tetragonal Pt4Ru5 [I4/mmm, no. 139]
functional: rev-vdW-DF2
average DOS within approximately ±0.2 eV of the Fermi level: 0.917 states/eV per atom

trigonal WPd3SSe4 [P3m1, no. 156]
functional: HSE12s
average DOS within approximately ±0.2 eV of the Fermi level: 0.331 states/eV per atom